formula  symmetry  system  method  remark  result
La4GeP2  Cmcm  (110) facet, film thickness 8.1 Å  r²SCAN+SOC  doubtful: it includes the strain energy of another functional's geometry  surface formation energy 1.04 J/m²
PdAgTl2Cl6  Fm-3m  Pb-for-Tl substitution (PbTl), substitution level 1/8  optB88-vdW  doubtful: it includes the strain energy of another functional's geometry  substitution energy -0.12 eV
Al2BP3  Imm2  (100) facet, film thickness 9.0 Å  mTASK  -  electron affinity (EA) 4.08 eV
Ag2Cu7  P-31m  neutral vacancy on the Cu sublattice (VCu) (next to 6 Ag and 6 Cu), supercell of 27 atoms  HSE06  -  DOS near EF (about ±0.4 eV) 0.236 states/eV per atom
Mn4AuC2As  P-6m2  neutral Mn vacancy (site 2 of 2), 32-atom cell, from the pure elements  r²SCAN+rVV10  -  defect formation energy 2.70 eV
Cd4Hg3Te7  Imm2  -  r2SCAN  -  calculated largest eigenvalue gap in the neighborhood of the Fermi level 0.438 eV; calculated highest occupied to lowest unoccupied eigenvalue gap 0.438 eV
Rb2CdSnCl6  R-3  (10-10) surface, 4.4 Å film  rVV10  -  surface formation energy 0.20 J/m²
Zr3Pt3ZnAl2  -  (010) film, about 12 Å thick ({10-10} on the underlying hexagonal axes), with Pd for the outermost Pt  HSE06  -  DOS near EF (about ±0.2 eV) 0.502 states/eV per atom
Y4GeBiSe2  P2/m  neutral C interstitial (C_i), 32-atom host supercell, chemical potentials taken from the elemental phases  rev-vdW-DF2  doubtful: it includes the strain energy of another functional's geometry  defect formation energy 2.06 eV
TiPtAuCu  I-4m2  -  r2SCAN  -  unit-cell parameter a 3.928 Å; unit cell dimension c 7.667 Å
BaLa4FeCu4O13  P4/m  -  PBEsol  -  DOS near EF (about ±0.4 eV) 0.279 states/eV per atom; electron spin polarization in an energy window around EF -34.81 %; maximum local spin moment 2.687 Bohr magnetons
HfTiN  C2/m  neutral Hf self-interstitial (Hf_i), 36-atom host supercell, chemical potentials taken from the elemental phases  HSE06  doubtful: it includes the strain energy of another functional's geometry  defect formation energy 8.93 eV
ZrSnPtSe3Te3  Cm  -  rVV10  -  average distance from Pt to its 6 nearest neighbors 2.641 Å; average distance from Sn to its 6 nearest neighbors 2.830 Å
Pb3CdSnS5  R3m  -  PBEsol  -  E_f -0.52 eV atom⁻¹
TiNiAl2  P3m1  (11-20) surface, 9.8 Å film  r2SCAN  -  surface formation energy 1.45 J/m²
Sn2Te2Se  R-3m  -  r²SCAN+rVV10  -  DOS near EF (about ±0.2 eV) 0.420 states/eV per atom